Calculated properties

Within ωB97M-V/SMD//B3LYP-D4, the fifth intermediate in the aqueous cleavage of the Si-N bond of SiH2(NH2)-NHSiH3 (a cluster model of hydrogen-rich nitride or polysilazane) by water (helped by H3PO4) (3 further explicit waters, etchant at 1 mol/L, associative path; at this point: adduct) is found to have a bond order (Wiberg) of the Si–N linkage to the departing fragment of 0.43, an IAO partial charge of the central Si of 1.28 e, a charge of the departing N atom in the intrinsic atomic orbital basis of -0.94 e and a Wiberg bond index of the newly formed Si–O bond of 0.75. the second transition state in the aqueous cleavage of the Si-N bond of Si(NH2)3-NHSiH3 (a cluster model of silicon nitride) by HF2⁻ with NH4⁺ (3 further explicit waters, etchant at 1 mol/L, its parts already together, associative path; at this point: H transfer) was studied in ωB97M-V/SMD//B3LYP-D4, where its bond order (Wiberg) of the Si–N linkage to the departing fragment equals 0.58, its IAO partial charge of the central Si equals 1.77 e and its charge of the departing N atom in the intrinsic atomic orbital basis equals -1.06 e. Within ωB97M-V/SMD//B3LYP-D4, the fourth transition state in the aqueous cleavage of the Si-N bond of Si(NH2)3-NHSiF3 (a cluster model of silicon nitride) by acid hydrolysis with H3O⁺ (3 further explicit waters, etchant at 1 mol/L, associative path; at this point: 3 H transfers) is found to have a bond order (Wiberg) of the Si–N linkage to the departing fragment of 0.60, an IAO partial charge of the central Si of 1.73 e and a charge of the departing N atom in the intrinsic atomic orbital basis of -1.21 e. Within ωB97M-V/SMD//B3LYP-D4, transition state 1 of the Si(OH)3-NHSiH3 + OH⁻ reaction in water (Si-N cleavage, silicon nitride cluster model) (3 further explicit waters, etchant at 1 mol/L, associative path; at this point: Si-O forms) is found to have a bond order (Wiberg) of the Si–N linkage to the departing fragment of 0.76, an IAO partial charge of the central Si of 1.86 e, a charge of the departing N atom in the intrinsic atomic orbital basis of -1.20 e and a forming-bond Si–O Wiberg index of 0.18. Within ωB97M-V/SMD//B3LYP-D4, the first transition state in the aqueous cleavage of the Si-N bond of Si(OH)3-NH2 (a cluster model of silicon nitride) by F⁻ (1 further explicit water, etchant at 1 mol/L, associative path; at this point: Si-F forms) is found to have a bond order (Wiberg) of the Si–N linkage to the departing fragment of 0.81, an IAO partial charge of the central Si of 1.87 e, a charge of the departing N atom in the intrinsic atomic orbital basis of -1.06 e and a forming-bond Si–F Wiberg index of 0.18. Within ωB97M-V/SMD//B3LYP-D4, the second intermediate in the aqueous cleavage of the Si-N bond of Si(OH)3-NH2 (a cluster model of silicon nitride) by F⁻ (4 further explicit waters, etchant at 1 mol/L, associative path; at this point: adduct) is found to have a bond order (Wiberg) of the Si–N linkage to the departing fragment of 0.42, an IAO partial charge of the central Si of 1.89 e, a charge of the departing N atom in the intrinsic atomic orbital basis of -0.77 e and a Wiberg bond index of the newly formed Si–F bond of 0.50. the third intermediate in the aqueous cleavage of the Si-N bond of SiF3-NHSiH3 (a cluster model of silicon nitride) by H3PO4 with H3O⁺ (3 further explicit waters, etchant at 1 mol/L, its parts already together, associative path; at this point: adduct) was studied in ωB97M-V/SMD//B3LYP-D4, where its bond order (Wiberg) of the Si–N linkage to the departing fragment equals 0.46, its IAO partial charge of the central Si equals 1.95 e and its charge of the departing N atom in the intrinsic atomic orbital basis equals -0.94 e. the first transition state in the aqueous cleavage of the Si-N bond of Si(NH2)2(OH)-NH2 (a cluster model of silicon nitride) by H3PO4 (3 further explicit waters, etchant at 1 mol/L, associative path; at this point: Si-O forms and H transfer) was studied in ωB97M-V/SMD//B3LYP-D4, where its bond order (Wiberg) of the Si–N linkage to the departing fragment equals 0.88, its IAO partial charge of the central Si equals 1.80 e, its charge of the departing N atom in the intrinsic atomic orbital basis equals -1.04 e and its forming-bond Si–O Wiberg index equals 0.18. Within ωB97M-V/SMD//B3LYP-D4, the third intermediate in the aqueous cleavage of the Si-N bond of Si(NH2)3-NHSi(OH)3 (a cluster model of silicon nitride) by water (3 further explicit waters, in pure water, associative path; at this point: adduct) is found to have a bond order (Wiberg) of the Si–N linkage to the departing fragment of 0.49, an IAO partial charge of the central Si of 1.75 e, a charge of the departing N atom in the intrinsic atomic orbital basis of -0.96 e and a Wiberg bond index of the newly formed Si–O bond of 0.77. Within ωB97M-V/SMD//B3LYP-D4, the first intermediate in the aqueous cleavage of the Si-N bond of SiH3-NHSiH3 (a cluster model of hydrogen-rich nitride or polysilazane) by water (3 further explicit waters, in pure water, associative path; at this point: adduct) is found to have a bond order (Wiberg) of the Si–N linkage to the departing fragment of 0.20, an IAO partial charge of the central Si of 0.98 e, a charge of the departing N atom in the intrinsic atomic orbital basis of -0.99 e and a Wiberg bond index of the newly formed Si–O bond of 0.63. the third intermediate in the aqueous cleavage of the Si-N bond of Si(OH)3-NH2 (a cluster model of silicon nitride) by NH2O⁻ (3 further explicit waters, etchant at 1 mol/L, associative path; at this point: adduct) was studied in ωB97M-V/SMD//B3LYP-D4, where its bond order (Wiberg) of the Si–N linkage to the departing fragment equals 0.37, its IAO partial charge of the central Si equals 1.82 e and its charge of the departing N atom in the intrinsic atomic orbital basis equals -0.76 e. Within ωB97M-V/SMD//B3LYP-D4, the first transition state in the aqueous cleavage of the Si-N bond of Si(NH2)3-N(CH3)SiH3 (a cluster model of SiCN) by OH⁻ (3 further explicit waters, etchant at 1 mol/L, associative path; at this point: Si-O forms) is found to have a bond order (Wiberg) of the Si–N linkage to the departing fragment of 0.68, an IAO partial charge of the central Si of 1.70 e, a charge of the departing N atom in the intrinsic atomic orbital basis of -1.01 e and a forming-bond Si–O Wiberg index of 0.17. the second transition state in the aqueous cleavage of the Si-N bond of Si(NHSiH3)2(OH)-NHSiH3 (a cluster model of silicon nitride) by water (helped by ethylenediamine) (3 further explicit waters, etchant at 1 mol/L, associative path; at this point: H transfer) was studied in ωB97M-V/SMD//B3LYP-D4, where its bond order (Wiberg) of the Si–N linkage to the departing fragment equals 0.74, its IAO partial charge of the central Si equals 1.72 e and its charge of the departing N atom in the intrinsic atomic orbital basis equals -1.17 e. Within ωB97M-V/SMD//B3LYP-D4, the second transition state in the aqueous cleavage of the Si-N bond of Si(CH3)(OH)2-NHSiH3 (a cluster model of SiCN) by acid hydrolysis with H3O⁺ (3 further explicit waters, etchant at 1 mol/L, associative path; at this point: Si-N breaks and H transfer) is found to have a bond order (Wiberg) of the Si–N linkage to the departing fragment of 0.35, an IAO partial charge of the central Si of 1.76 e and a charge of the departing N atom in the intrinsic atomic orbital basis of -0.94 e. the fourth intermediate in the aqueous cleavage of the Si-N bond of SiH2(NH2)-NHSiH3 (a cluster model of hydrogen-rich nitride or polysilazane) by F⁻ (3 further explicit waters, etchant at 1 mol/L, associative path; at this point: adduct) was studied in ωB97M-V/SMD//B3LYP-D4, where its bond order (Wiberg) of the Si–N linkage to the departing fragment equals 0.38, its IAO partial charge of the central Si equals 1.36 e and its charge of the departing N atom in the intrinsic atomic orbital basis equals -0.96 e. Within ωB97M-V/SMD//B3LYP-D4, the second activated complex formed as H3PO4 breaks the Si–N bond of Si(NH2)2F–NHSiH3 (a cluster mimicking silicon nitride) in aqueous medium (2 further explicit waters, etchant at 1 mol/L, associative path; at this point: 2 H transfers) is found to have a bond order (Wiberg) of the Si–N linkage to the departing fragment of 0.81, an IAO partial charge of the central Si of 1.83 e and a charge of the departing N atom in the intrinsic atomic orbital basis of -1.18 e. the third transition state in the aqueous cleavage of the Si-N bond of Si(NH2)3-NHSiH3 (a cluster model of silicon nitride) by H3PO4 with H3O⁺ (3 further explicit waters, etchant at 1 mol/L, its parts already together, associative path; at this point: Si-O forms) was studied in ωB97M-V/SMD//B3LYP-D4, where its bond order (Wiberg) of the Si–N linkage to the departing fragment equals 0.83, its IAO partial charge of the central Si equals 1.76 e, its charge of the departing N atom in the intrinsic atomic orbital basis equals -1.18 e and its forming-bond Si–O Wiberg index equals 0.06. Within ωB97M-V/SMD//B3LYP-D4, the fourth transition state in the aqueous cleavage of the Si-N bond of Si(NH2)2(OH)-NHSiH3 (a cluster model of silicon nitride) by F⁻ with NH4⁺ (3 further explicit waters, etchant at 1 mol/L, its parts already together, associative path; at this point: H transfer) is found to have a bond order (Wiberg) of the Si–N linkage to the departing fragment of 0.55, an IAO partial charge of the central Si of 1.78 e and a charge of the departing N atom in the intrinsic atomic orbital basis of -1.04 e. the second intermediate in the aqueous cleavage of the Si-N bond of SiF3-NHSiH3 (a cluster model of silicon nitride) by two HF (3 further explicit waters, etchant at 1 mol/L, its parts already together, associative path; at this point: adduct) was studied in ωB97M-V/SMD//B3LYP-D4, where its bond order (Wiberg) of the Si–N linkage to the departing fragment equals 0.49, its IAO partial charge of the central Si equals 2.06 e and its charge of the departing N atom in the intrinsic atomic orbital basis equals -0.97 e. the fifth intermediate in the aqueous cleavage of the Si-N bond of Si(NH2)2F-NHSiH3 (a cluster model of silicon nitride) by HF2⁻ with NH4⁺ (3 further explicit waters, etchant at 1 mol/L, its parts already together, associative path; at this point: adduct) was studied in ωB97M-V/SMD//B3LYP-D4, where its bond order (Wiberg) of the Si–N linkage to the departing fragment equals 0.43, its IAO partial charge of the central Si equals 1.88 e and its charge of the departing N atom in the intrinsic atomic orbital basis equals -0.94 e. Within ωB97M-V/SMD//B3LYP-D4, the second transition state in the aqueous cleavage of the Si-N bond of Si(NH2)2(OH)-NHSiH3 (a cluster model of silicon nitride) by HF with H3O⁺ (3 further explicit waters, etchant at 1 mol/L, its parts already together, associative path; at this point: 2 H transfers) is found to have a bond order (Wiberg) of the Si–N linkage to the departing fragment of 0.78, an IAO partial charge of the central Si of 1.81 e and a charge of the departing N atom in the intrinsic atomic orbital basis of -1.18 e. Within ωB97M-V/SMD//B3LYP-D4, Si(OSiH3)2(OH)-NHSiH3 in water (unreacted, with the bond to be attacked shown as a dash) is found to have a bond order (Wiberg) of the Si–N linkage to the departing fragment of 0.78, an IAO partial charge of the central Si of 1.91 e, a charge of the departing N atom in the intrinsic atomic orbital basis of -1.21 e, a HOMO energy level (E_HOMO) of -9.947 eV and an energy of the lowest unoccupied molecular orbital (which may be diffuse) of 0.745 eV. transition state 1 of the Si(NHSiH3)(OH)2-NHSiH3 + OH⁻ reaction in water (Si-N cleavage, silicon nitride cluster model) (3 further explicit waters, etchant at 1 mol/L, associative path; at this point: Si-O forms) was studied in ωB97M-V/SMD//B3LYP-D4, where its bond order (Wiberg) of the Si–N linkage to the departing fragment equals 0.76, its IAO partial charge of the central Si equals 1.79 e, its charge of the departing N atom in the intrinsic atomic orbital basis equals -1.18 e and its forming-bond Si–O Wiberg index equals 0.23. the first transition state in the aqueous cleavage of the Si-N bond of Si(NHSiH3)(OSiH3)(OH)-NHSiH3 (a cluster model of silicon oxynitride) by OH⁻ (3 further explicit waters, etchant at 1 mol/L, associative path; at this point: Si-O forms) was studied in ωB97M-V/SMD//B3LYP-D4, where its bond order (Wiberg) of the Si–N linkage to the departing fragment equals 0.76, its IAO partial charge of the central Si equals 1.82 e, its charge of the departing N atom in the intrinsic atomic orbital basis equals -1.19 e and its forming-bond Si–O Wiberg index equals 0.12.